Computed values

Formula  Space group  Case  Functional  Result
rock-salt AlAs  Fm-3m  -  LDA  density of electronic states g(E) within roughly 0.4 eV on either side of the Fermi level 0.364 states/eV per atom
FeCoPt2Pd2Ni2  Pmmm  2 + 2 superlattice  PBE  density of electronic states g(E) within roughly 0.4 eV on either side of the Fermi level 1.159 states/eV per atom; degree of spin polarisation around E_F -59.62 %; largest atomic spin magnetic moment 3.208 μ_B
TaNbPb2S4  P-6m2  1 + 1 superlattice  PBE  density of electronic states g(E) within roughly 0.4 eV on either side of the Fermi level 0.323 states/eV per atom
alpha-Ti  P63/mmc  -  PBEsol  density of electronic states g(E) within roughly 0.4 eV on either side of the Fermi level 1.206 states/eV per atom